Computed values

amorphous InGaZnO4 (cooled at 3 K/ps), Zn atom (bonded to 4 O; 2.32 Å from the defect) at interstitial H (charge +1; as a hydroxyl; nearest metals Zn at 2.3 Å, Ga at 2.4 Å, In at 2.5 Å, In at 2.8 Å and Zn at 3.0 Å) by HSE06 on r²SCAN geometries (remark: such values missed their lab check; a learned potential made the glass; includes a lasting rearrangement of the glass; the sign means little, as η is near 1) → zinc-67 quadrupolar coupling C_Q 24.4 MHz